Computed values

Ga2Al2Se5S (space group Cm, no. 8) | PBEsol | formation energy -0.66 eV/atom
Cd2AsI (space group P3m1), sheet, 2 layers | LDA (remark: doubtful) | work function 4.25 eV
rock-salt TiN (space group Fm-3m), (001) surface, 18.9 Å film | PBEsol | surface energy 1.50 J/m2
α-quartz germanium dioxide, (0001) surface, 5.8 Å film | LDA | ionization potential 8.34 eV